Calculated properties

Within DFT (r2SCAN), HfTiPbN (hafnium titanium lead nitride) (space group P$\bar{6}$m2) (remark: the magnetic order is undecided) is found to have a net magnetic moment of 0.00 μB per atom.